Calculated properties

- In2GeS4 [#12], free holes: r2SCAN+SOC (remark: The undoped crystal's own electrons and holes change the coefficient by 10 μV/K or more up to 10¹⁹ per cm³ at 900 K, and the second set's often at heavier doping and lower temperature too. Those values hang on the gap, and on giving electrons and holes the same relaxation time. r2SCAN usually makes a gap too narrow. HSE06 gives these bands a gap of 1.15 eV) Seebeck coefficient at 600 K (doping 1e+18 per cm³) 631 μV/K, Seebeck coefficient at 600 K (doping 1e+19 per cm³) 438 μV/K, Seebeck coefficient at 600 K (doping 1e+20 per cm³) 245 μV/K, Seebeck coefficient at 600 K (doping 1e+21 per cm³) 86 μV/K